| formula | space group | case | method | remark | result |
|---|---|---|---|---|---|
| second transition state of Mo-O bond breaking during aqueous etching of MoO$_{3}$ with HCl (modeled by the MoO$_{2}$(OH)-OMoO$_{2}$OH cluster) | - | 3 further explicit waters, etchant at 1 mol/L, its parts already together, a path on which the metal first binds the new group; at this point: Mo-O breaks and H transfer | B3LYP-D4/C-PCM | - | internuclear distance of the scissile Mo–O bond to the leaving group 2.766 Å; imaginary frequency magnitude 42 cm⁻¹ |
| amorphous phase of In-Ga-Zn-O with 2:1:2 cation stoichiometry | - | Zn atom (bonded to 4 O; 3.02 Å from the defect) at interstitial H (charge -1; as H on metal; nearest metals Ga at 1.7 Å, In at 1.8 Å, Zn at 3.0 Å, In at 3.0 Å and Zn at 3.1 Å) | LAK on r2SCAN geometries | such values missed their lab check; a learned potential made the glass; usually not the lowest form at this charge; includes a lasting rearrangement of the glass | ⁶⁷Zn quadrupolar coupling constant C_Q 15.4 MHz |
| reaction Nb(CH$_{3}$)$_{3}$Cl$_{2}$(g) + 9/4 SiH$_{3}$CH$_{3}$(g) → NbSi$_{2}$(s) + 1/4 SiCl$_{2}$(g) + 21/4 CH$_{4}$(g) + 3/2 HCl(g) | - | - | RPBE//rev-vdW-DF2 | this method missed its lab check, putting depositions too far uphill | electronic contribution to the reaction energy -3.80 eV; thermodynamic driving force as ΔG of reaction at 200 °C, each gas at 1 bar -5.27 eV; thermodynamic driving force as ΔG of reaction at 300 °C, each gas at 1 bar -5.62 eV; thermodynamic driving force as ΔG of reaction at 400 °C, each gas at 1 bar -5.97 eV |
| amorphous In-Ga-Zn oxide (In:Ga:Zn = 1:2:1) | - | O atom (bonded to 2 Ga and 1 Zn; 3.30 Å from the defect) at an O vacancy (charge +2; the missing O was bonded to 1 In, 1 Ga and 1 Zn; nearest metals Zn at 2.4 Å, Ga at 2.8 Å, In at 2.9 Å, Ga at 3.1 Å and Ga at 3.2 Å) | HSE06 on r2SCAN geometries | such values missed their lab check; a learned potential made the glass | nuclear quadrupole coupling constant C_Q of ¹⁷O 4.56 MHz |
| Zn at the Σ7 (321)[-111] symmetric tilt grain boundary in fcc Cu | - | substituting for Cu, 1.05 solute atoms per nm² | r2SCAN + Landauer transport | this method missed its lab check on pure metals' clean boundaries; may not be converged | additional specific resistance due to the solute -0.011 fΩ m²; area-specific resistance 0.146 fΩ m²; mean electron reflectance 14.3 %; ballistic Landauer conductance per unit area 0.9811 ×10¹⁵ S/m² |
| carbon on the oxygen site with added fluorine near the interface of a-HfO$_{2}$ on a-InGaZnO$_{4}$ | - | 3.1 Å into the amorphous InGaZnO4 from interface 1 | DFT (r2SCAN) | one site in one model; includes a wider rearrangement of the stack; its depth differs with its charge; not checked against measurements | fluorine binding energy (positive when bound, relative to the free atom) for a charge-conserving reaction at q = +3 3.76 eV |
| zinc-blende cadmium telluride | F$\bar{4}$3m, No. 216 | hydrogen–vacancy defect pair (H$_{\mathrm{i}}$–V$_{\mathrm{Te}}$), charge -1, C2v symmetry, local vibrational mode: the highest of 3, an asymmetric Cd-H-Cd stretch | DFT (r2SCAN) | the cell may be too small; rough, as the stretch pulls hard on its neighbours | harmonic vibrational frequency 1217 cm⁻¹; harmonic wavenumber for a supercell of 64 lattice sites with single-k-point sampling 1219 cm⁻¹; harmonic frequency with the defect's H replaced by D 862 cm⁻¹ |
| gaseous Ni(C2H5)Cl | - | - | ωB97M-V//ωB97X-D3(BJ) | - | ground-state spin multiplicity (2S+1) 1 |
| elementary step BH$_{2}$N(C(CH$_{3}$)(NCH$_{3}$))(CH$_{3}$)* → BH$_{2}$* + Me-amd* on the (0001) surface of cobalt | - | Me-amd: N,N'-dimethylacetamidinate | harmonic transition-state theory on optB88-vdW//rev-vdW-DF2 | the same calculation in rev-vdW-DF2 missed its lab check on barriers | common logarithm of the rate constant of the back reaction in s⁻¹ per site, at 300 °C and unit coverages 11.0; log10 of the reactive sticking coefficient at 300 °C 0.0 |
| reaction of SnF$_{3}$-NHSn(OH)$_{3}$ (a model cluster for the oxidized tin nitride surface) with H$_{2}$O$_{2}$ in water that breaks the Sn–N bond without O–O cleavage | - | 3 further explicit waters, etchant at 1 mol/L, a path on which the metal first binds the new group | ωB97M-V/SMD//B3LYP-D4 | this method missed its lab check; includes the metal's uptake of water; the metal may hold too few waters; forms with a further bridge, which can be much lower, were left out | electronic energy change on forming the reactant complex from the isolated reactants -255.8 kJ mol⁻¹; electronic energy of the Sn–O bond-forming first transition state with respect to the separated reactants -219.0 kJ mol⁻¹; electronic energy of the first intermediate (bond intact, new non-water ligand on the metal) relative to the separated reactants -244.5 kJ mol⁻¹; electronic energy ΔE of the second TS (transfer of H) measured from the separated reactants -229.4 kJ mol⁻¹; second-intermediate electronic energy (bond not yet cleaved, incoming non-water group coordinated to the metal, zero at infinitely separated reactants) -253.6 kJ mol⁻¹; electronic energy change from the separated reactants to transition state 3 (Sn-N bond dissociation) -167.4 kJ mol⁻¹ |
| Ti(OiPr)4 adsorbed on fluorinated rutile SnO2(110), with 4.7 terminal F and 4.7 bridging F per nm² | - | coverage 0.58 per nm², intact | RPBE-D3//r2SCAN+rVV10 | not checked against measurements; the gap nearly closes, so it's sensitive to the cell and method; depends on the slab's thickness | adsorption energy, negative when adsorption is favourable -1.29 eV |
| SiF$_{3}$CH$_{3}$(ads) → SiF$_{2}$CH$_{3}$(ads) + F(ads) on clean Si-terminated ZrSi$_{2}$(021), axes c < a < b | - | - | RPBE//rev-vdW-DF2 | not checked against measurements | Δ$_{r}$E for separately adsorbed species -0.27 eV |
| a-GaZnO (Ga:Zn = 5:1) | - | Ga atom (bonded to 5 O; 3.42 Å from the defect) at interstitial H (charge -1; as a hydroxyl; nearest metals Ga at 2.3 Å, Zn at 2.4 Å, Ga at 2.6 Å, Ga at 3.1 Å and Zn at 3.2 Å) | DFT (r2SCAN) | not checked against measurements; a learned potential made the glass; metals trap two of the electrons; without the cell's charged background, about 0.2 eV higher per unit of positive charge; with the core hole its sign may differ | initial-state Ga 1s binding energy relative to the average for gallium in the defect-free film -0.02 eV; initial-state Ga 1s core-level shift (CLS) from the same atom's binding energy in the pristine structure 0.10 eV |
| HfO$_{2}$, tetragonal, S.G. P42/nmc, cation sites 6.25% Sc and 6.25% V | - | stress-free, one quasi-random Hf28Sc2V2O64 cell | r2SCAN+rVV10 | the tetragonal cell is distorted, and is tetragonal only on average | effective coordination number (ECN) of Sc 6.4; mean interatomic distance from Sc to its bonded neighbors 2.162 Å; effective coordination number (ECN) of Hf 6.5; mean interatomic distance from Hf to its bonded neighbors 2.127 Å; effective coordination number (ECN) of V 4.0; mean interatomic distance from V to its bonded neighbors 1.747 Å |
| MoSi2 | I4/mmm | Cd on Mo's site, rich limits set by the pure elements or spontaneous vacancies, ignoring other compounds | optB86b-vdW on r2SCAN geometries | not checked against measurements; may not be converged with the cell's size | defect formation energy of dissolved Cd, Mo-rich chemical potentials, bulk Cd reference 4.72 eV; defect formation energy of dissolved Cd, Si-rich chemical potentials, bulk Cd reference 3.34 eV |
| bare TiN(100) | - | C atom (bonded to 3 H and C; 4.3 Å above the adsorbate-free surface's top heavy atom) of intact adsorbed tBuCOOH, coverage 0.86 per nm² | RPBE ΔSCF on r2SCAN+rVV10 geometries | not checked against measurements; at best metastable, as a reacted form is lower; the hole is probably overscreened in this small cell; a charge-transfer final state, so the main line may lie higher | core-level C 1s binding-energy shift (relative to C bonded to 3 H and C in gaseous tBuCOOH, a mean over 3 such atoms, after adding the adsorbate-free surface's work function) -1.97 eV |
| amorphous In2O3 | - | O atom (of a hydroxyl; neighbours In at 2.10 Å (which has 5 O), In at 2.27 Å (6 O); H at 0.981 Å; 0.98 Å from the defect) at interstitial H (charge +1; as a hydroxyl; nearest metals In at 2.6 Å, In at 2.6 Å, In at 2.6 Å, In at 2.7 Å and In at 2.8 Å), 1 eV broadening, energy scale calibrated to ZnO's measured peak | r2SCAN with half a core hole | such values missed their lab check; a learned potential made the glass | E$_{onset}$ (O K-edge, σ = 0.25 Mb) 532.55 eV; E$_{centroid}$ (O K-edge XAS, 528–548 eV) 540.11 eV; O K-edge XANES peak energy (peak 1 of 4) 534.3 eV; energy of the 2nd of 4 peaks in the O K-edge XANES 539.4 eV; O K-edge absorption peak energy (3rd of 4 peaks) 542.3 eV; O K-edge XAS peak position (4th of 4 peaks) 546.5 eV |
| Cr replacing one W atom in an isolated Janus WSSe monolayer of 2H type | - | - | dielectric-dependent range-separated hybrid r2SCAN | a charge is only barely stable; such values missed their lab check | (+/0) thermodynamic transition level above the valence band edge 0.12 eV; donor ionization energy (+/0) 2.64 eV; ε(+1/0) vs. vacuum -5.99 eV |
| added La atom in a-HfSiO$_{4}$ | - | charge +3, Fermi level at mid-gap, mean over cells' lowest sites | DD-PBE0 on r2SCAN geometries | not checked against measurements; a learned potential made the glass; the glass settled further in some cells | solution energy relative to a free La atom -9.83 eV |
| CH$_{2}$NH(a) → CH$_{2}$(a) + NH(a), Ti$_{5}$Si$_{3}$(0001), Si/Ti termination | - | - | optB88-vdW//rev-vdW-DF2 | not checked against measurements; the program warned about an electronic state | Δ$_{r}$E for separately adsorbed species -1.65 eV |
| ordered Hf$_{0.5}$Zr$_{0.5}$O$_{2}$ | Pc, No. 7 | magnesium–carbon defect pair (MgHf–CO), polar orthorhombic phase, Hf and Zr in alternate (001) planes, charge +1, spin 1/2, on the O site with 2 Hf and 1 Zr at a mean 2.11 Å, about C1 symmetry, nucleus: O with 1 Mg at 2.03 Å, 2 Zr at 2.15 to 2.17 Å and 1 Hf at 2.22 Å, 3.22 Å from the atom with the most spin | r2SCAN on HSE06 geometries | this charge is never the stable one; in a test radical the isotropic part was over 25% off the all-electron value | Fermi contact hyperfine coupling a$_{iso}$ of ¹⁷O -9.14 MHz; anisotropic part b of the ¹⁷O hyperfine interaction (A∥ = a$_{iso}$ + 2b) -2.33 MHz |
| Si(100)-(2×1):H,OH (one of each per dimer, OH at the same end of every dimer in a row) | - | band of the antisymmetric Mo-O stretch of O bonded to Mo and Si (mixed with the Si-O stretch of O bonded to Mo and Si; one mode per cell) at the reacting site after the step O-H* + O-MoO2Cl* → (O)2MoO2* + HCl (earlier: MoO2Cl2 binds at O-H and loses Cl as HCl), 1.2 nm² cell | DFT-PBEsol | not checked against measurements; the product may have lower forms | out-of-plane IR intensity per cell 0.0 km/mol |
| dissociation of adsorbed SiH$_{2}$Cl$_{2}$ into SiH$_{2}$Cl* and Cl* on Si-terminated TaSi$_{2}$(10$\bar{1}$2) bearing 3.9 N(CH$_{3}$)$_{2}$ per nm² | - | 1.53 nm² cell | RPBE//rev-vdW-DF2 | the layer rearranges into a higher form than its reference, and a lower one may exist; further bonds break past the saddle | reverse barrier referenced to the products adsorbed separately 1.06 eV; transition-state energy relative to the gas-phase reactant 1.91 eV |
| bare GaP(110) | - | etch step (*Cl)(*PCl)GaCl2 → the surface without it + GaCl3(g) (GaCl3 leaving; once the site has reacted with 3 Cl2), 1.25 nm² cell | rev-vdW-DF2//r2SCAN+rVV10 | not checked against measurements; no saddle was found | activation energy 1.03 eV; effective activation energy E$_{a}$,eff (largest uphill climb from any state to a later one, desorption included) 1.03 eV |
| NO adsorbed on bare monoclinic HfO2(001) | - | coverage 0.95 per nm², intact | r2SCAN+rVV10 | the surface is metastable, as it has a lower form; a bond of the surface opens | min. d(N–Hf), adsorbate N to surface Hf 2.25 Å; min. d(O–Hf), adsorbate O to surface Hf 2.15 Å; min. d(N–O), adsorbate N to surface O 1.30 Å; largest change in d(N–O) from the free to the adsorbed molecule 0.251 Å |
| pre-reaction complex of the gas-phase insertion WOCl$_{4}$ + SiHCl → WO(SiHCl$_{2}$)Cl$_{3}$ | - | singlet | ωB97M-V//ωB97X-D3(BJ) | not checked against measurements | 298 K enthalpy referenced to the isolated reactants -68.1 kJ mol⁻¹ |
| beta-gallium oxide | C2/m, No. 12 | vacancy–lithium defect pair (VO–LiGa), charge +2, spin 1, on the Ga site with 4 O at a mean 1.84 Å and the O site with 3 Ga at a mean 1.91 Å, about Cs symmetry, nucleus: Li with 3 O at 1.76 to 1.84 Å, part of the defect, 1.84 Å from the atom with the most spin | hybrid DFT (HSE06) | - | spin-up minus spin-down p occupation in the atom's PAW sphere -0.002 electrons |
| outward diffusion of oxygen at the ε-TaN(10$\bar{1}$1) surface with N termination | - | the most weakly bound atom of an adsorbed layer of 4.8 O atoms/nm² (4 per cell), with the others left on the surface, from its most stable site 2.15 to 4.3 Å deep to that up to 2.15 Å deep | rev-vdW-DF2 + harmonic transition-state theory | not checked against measurements; the saddle leads to a state with a displaced host atom | base-10 logarithm of the rate constant in s⁻¹ at 200 °C -20.2; base-10 logarithm of the rate constant in s⁻¹ at 300 °C -14.4; base-10 logarithm of the rate constant in s⁻¹ at 400 °C -10.3 |
| gas-phase dissociation Sc(NEtMe)2(OH)⁺ (rearranged) → Sc(NEtMe)(OH)⁺ + NEtMe | - | - | ωB97M-V//ωB97X-D3(BJ) | not checked against measurements | fragmentation energy at 0 K 2.12 eV |
| beryllium- and titanium-codoped wurtzite AlN, with 4.17% and 4.17% of cation sites occupied, respectively | - | stress-free, one quasi-random Al44Be2Ti2N48 cell | hybrid DFT (HSE06) | not checked against measurements | lattice parameter a 3.105 Å; cell length c 4.950 Å |
| CF2 adsorbed on α-cristobalite SiO2(101) with 4.9 OCH3 per nm² | - | coverage 0.61 per nm², intact | r2SCAN+rVV10 | distant slab atoms move, so it may depend on the cell's size; at best metastable, as a reacted form is lower in r2SCAN+rVV10 | closest-contact distance between adsorbate C and surface O atoms not bonded to each other 2.73 Å; largest change in d(C–F) from the free to the adsorbed molecule 0.005 Å |
| substrate-free Hf$_{0.5}$Zr$_{0.5}$O$_{2}$ film 6 cation layers thick, cut parallel to the (001) plane of the antipolar Pbca crystal | - | indexed on a 10.0 × 5.2 × 5.1 Å cell, Hf and Zr in alternate planes, bare, doped with 1 Si for Hf per 53 Å² cell, dopants in the second cation layer | r2SCAN+rVV10 | not checked against measurements | reaction energy for Si doping from alpha-cristobalite, expelling monoclinic-phase HfO$_{2}$ 0.751 eV per Si; doping-induced change in the vacuum level difference (dopant-side surface minus opposite surface) 0.99 eV |